harmonic transition-state theory on r²SCAN+rVV10//rev-vdW-DF2 predicts that the reaction CH3CH2OH* → CH2CH2OH* + H* on Rh(111) precovered with 2.5 Me-amd per nm² (1.57 nm² cell, Me-amd: N,N'-dimethylacetamidinate) (remark: the same calculation in rev-vdW-DF2 missed its lab check on clean surfaces' barriers; any barrier to entering the layer is left out; the slab's lower magnetic state isn't used) has a log10 of the unblocked reaction probability per gas-surface encounter at 300 °C (no blocking by the layer) of -1.9.